Computed values

With PBEsol, we obtain for Ag<sub>4</sub>PtSr (No. 187) a magnetic moment of 0.00 μB/atom. Calculations on Ca3Al4 (Immm) with r2SCAN yield a magnetic moment of 0.00 μB/atom. Calculations on SnBe<sub>7</sub>Te<sub>8</sub> (No. 156) with r2SCAN+rVV10 yield a magnetic moment of 0.00 μB/atom. With r2SCAN+U, we obtain for V<sub>2</sub>TiO<sub>7</sub> (No. 14) a magnetic moment of 0.00 μB/atom. With r2SCAN, we obtain for Ge3O3N2 (Pbam) a magnetic moment of 0.00 μB/atom. Calculations on MgAgCs<sub>3</sub>Se<sub>2</sub>I<sub>2</sub> (No. 119) with r2SCAN yield a magnetic moment of 0.00 μB/atom. Calculations on TaBe<sub>2</sub>BO<sub>6</sub> (No. 72) with r2SCAN yield a magnetic moment of 0.00 μB/atom. Calculations on TlMgNa (No. 129) with r2SCAN yield a magnetic moment of 0.00 μB/atom. Calculations on GaNi<sub>8</sub>Fe<sub>7</sub> (No. 139) with r2SCAN yield a magnetic moment of 1.57 μB/atom. With r2SCAN, we obtain for BeSiB2N4 (I-42m) a magnetic moment of 0.00 μB/atom. With r2SCAN, we obtain for Al<sub>8</sub>CoY<sub>2</sub> (No. 123) a magnetic moment of 0.00 μB/atom. With OFR2, we obtain for Mn2OsN (P-6m2) a magnetic moment of 0.00 μB/atom. Calculations on Ge<sub>2</sub>Po<sub>2</sub>Te<sub>3</sub> (No. 166) with r2SCAN+D4 yield a magnetic moment of 0.00 μB/atom. Calculations on InAuO<sub>2</sub> (No. 166) with HSE06 yield a magnetic moment of 0.00 μB/atom. Calculations on CuSiBO<sub>4</sub> (No. 82) with r2SCAN+U yield a magnetic moment of 0.00 μB/atom. Calculations on copper(II) molybdate (CuMoO<sub>4</sub>) (No. 12) with r2SCAN+U yield a magnetic moment of 0.00 μB/atom. With r2SCAN+rVV10, we obtain for ordered Cd<sub>0.5</sub>Zn<sub>0.5</sub>HfN<sub>2</sub> (No. 156) a magnetic moment of 0.00 μB/atom. With r2SCAN, we obtain for ZnBe<sub>4</sub>Pt (No. 216) a magnetic moment of 0.00 μB/atom. With r2SCAN+rVV10, we obtain for Sn<sub>3</sub>As<sub>4</sub> (No. 215) a magnetic moment of 0.00 μB/atom. With r2SCAN, we obtain for Sn<sub>3</sub>Al<sub>2</sub>F<sub>12</sub> (No. 161) a magnetic moment of 0.00 μB/atom. With r2SCAN+rVV10, we obtain for Si<sub>2</sub>OS<sub>3</sub> (No. 118) a magnetic moment of 0.00 μB/atom. With r2SCAN, we obtain for AlIr2O6 (Pnnm) (remark: the magnetic order is undecided) a magnetic moment of 0.00 μB/atom. With HSE06, we obtain for HfNb4O8 (Cmce) a magnetic moment of 0.00 μB/atom. With r2SCAN, we obtain for MnBiCa<sub>2</sub>Te<sub>4</sub> (No. 74) (remark: the magnetic order is undecided) a magnetic moment of 0.00 μB/atom.